Calculations on Rb4BiPu3O12 (space group P-1) with r²SCAN+U yield a magnetisation of 0.10 T.
Calculations on KPu4Cl12 (space group Im-3) with r²SCAN+rVV10 yield a magnetisation of 0.45 T and a spin polarisation at Fermi level of 100 %.
Calculations on Sr2Ca3 (space group Ibam) with r2SCAN yield a magnetisation of 0.028 T and a spin polarisation at Fermi level of 20 %.
With r2SCAN, we obtain for Mn2Se3 (space group C2/m) a magnetisation of 0.86 T and a spin polarisation at Fermi level of 100 %.
Calculations on MgMn4O8 (space group Imm2) with r²SCAN+U yield a magnetisation of 0.49 T.
Calculations on TiIrSn (space group F-43m) with r2SCAN yield a magnetisation of 0.19 T and a spin polarisation at Fermi level of -71 %.
Calculations on MnVF6 (space group P-1) with r²SCAN+U yield a magnetisation of 0.66 T.
Calculations on Cs2UIBr5 (space group I4mm) with r²SCAN+U yield a magnetisation of 0.063 T.
With r2SCAN, we obtain for HfMn3P2 (space group C2/m) a magnetisation of 0.45 T and a spin polarisation at Fermi level of 28 %.
With r2SCAN, we obtain for Co3Ni4Pt4 (space group Immm) a magnetisation of 0.90 T and a spin polarisation at Fermi level of -68 %.
With r2SCAN, we obtain for Ba2SrRuO6 (space group Fm-3m) a magnetisation of 0.15 T and a spin polarisation at Fermi level of 100 %.
With r2SCAN, we obtain for YZr3Fe8 (space group R3m) a magnetisation of 0.89 T and a spin polarisation at Fermi level of -2 %.
Calculations on C12H30Cl2N2NiO6 (space group P-1) with r²SCAN+rVV10 yield a magnetisation of 0.055 T.
With r2SCAN, we obtain for Ce2CoNi2 (space group C2/m) a magnetisation of 0.015 T and a spin polarisation at Fermi level of -24 %.
Calculations on SrLaTiO4 (space group Aem2) with r²SCAN+U yield a magnetisation of 0.12 T.
With r2SCAN, we obtain for distrontium rhodate (space group I4_1/acd) a magnetisation of 0.12 T and a spin polarisation at Fermi level of -100 %.